At the r²SCAN, on the structure from r²SCAN+rVV10, of the electrons alone, at long wavelengths level, GeTe [P213] shows an index of refraction computed with r²SCAN of 6.272 and a r2SCAN birefringence of 0.000. Measurements on GeTe (R3m) find a refractive index of 6 (polycrystal, 298 K, zero-frequency limit, electronic part only).
At the r²SCAN, on the structure from r²SCAN, of the electrons alone, at long wavelengths level, BeCdZn2P4 [P21] shows an index of refraction computed with r²SCAN of 3.664 and a r2SCAN birefringence of 0.458.